Calculations on an O atom (bonded to 1 In and 2 Ga; 3.57 Å from the defect) at interstitial H (charge -1; as a hydroxyl; nearest metals Zn at 2.4 Å, Ga at 2.5 Å, Ga at 2.5 Å, In at 2.7 Å and Zn at 3.2 Å) in amorphous InGaZnO4 with r2SCAN meta-GGA (remark: not checked against measurements; a learned potential made the glass; metals trap two of the electrons, and in HSE06 such forms are almost never as stable as charge +1; includes a lasting rearrangement of the glass; without the cell's charged background, about 0.2 eV higher per unit of positive charge; with the core hole its sign may differ) yield an initial-state contribution to the O 1s binding energy shift from the average over O atoms in the defect-free film of -0.05 eV and a change in the atom's initial-state O 1s binding energy on introducing the defect of 0.03 eV.